Calculated properties

GaN covered by a-Y$_{0.8}$Mg$_{0.2}$O$_{1.4}$
functional: r2SCAN with hybrid band edges
remark: a learned potential made the glass; this method failed a lab check: barrier for electrons
electron tunneling barrier: 1.629 eV

Ag(001) on KBr(110) (rock salt structure)
functional: r2SCAN+rVV10 with HSE06 band edges
n-type barrier height: 2.11 eV
measured: Ag on KBr: Schottky barrier for electrons = 4.3 eV (single crystal, evaporated Ag on cleaved face, Fowler plot, internal photoemission)

interface between TiAl$_3$ and Ga$_2$AsSb(110)
functional: r2SCAN with HSE06 band edges
remark: this method failed its lab check
n-type barrier height: 0.09 eV
p-type barrier height: 0.32 eV

hexagonal Cd(0001)/orthorhombic YScO$_3$(100) interface
functional: r2SCAN+rVV10 with HSE06 band edges
remark: this method failed a lab check: a barrier's change between two metals on one substrate
n-type barrier height: 2.47 eV
p-type barrier height: 3.84 eV

cubic HfN(100)/cubic CsCl(110) interface
functional: r2SCAN+rVV10 with HSE06 band edges
remark: this method failed a lab check: a barrier's change between two metals on one substrate
n-type barrier height: 0.88 eV
p-type barrier height: 5.71 eV

interface between AuSn and Ge(001)
functional: r2SCAN with HSE06 band edges
remark: this method failed its lab check
n-type barrier height: 0.68 eV
p-type barrier height: -0.03 eV

monolayer PdSe2 on Cu(100)
functional: r2SCAN+rVV10 with HSE06 band edges
remark: the sheet didn't stay whole; this method failed a lab check: a barrier's change between two contacts, against spectra
n-type barrier height: 0.912 eV
p-type barrier height: 1.333 eV

4H-SiC covered by a-Hf$_{0.9}$Sr$_{0.1}$O$_{1.63}$N$_{0.18}$
functional: r2SCAN with hybrid band edges
remark: a learned potential made the glass; this method failed a lab check: barrier for electrons
electron tunneling barrier: 0.368 eV

cubic Pd$_3$Sn(110)/monoclinic Ga$_2$O$_3$(100) interface
functional: r2SCAN+rVV10 with HSE06 band edges
remark: this method failed a lab check: a barrier's change between two metals on one substrate
n-type barrier height: 0.49 eV
p-type barrier height: 3.68 eV

W2B on AlSb(001)
functional: r2SCAN with HSE06 band edges
remark: this method failed its lab check
n-type barrier height: 0.83 eV
p-type barrier height: 0.74 eV

ZrSiS/MoSSe monolayer (Se side down) contact
functional: r2SCAN+rVV10 with HSE06 band edges
remark: this method failed a lab check: a barrier's change between two contacts, against spectra
n-type barrier height: 1.255 eV
p-type barrier height: 0.692 eV

cubic Ni$_3$Si(100)/rhombohedral NaN$_3$(01$\bar{1}$2) interface
functional: r2SCAN+rVV10 with HSE06 band edges
remark: this method failed a lab check: a barrier's change between two metals on one substrate
n-type barrier height: 2.26 eV
p-type barrier height: 2.97 eV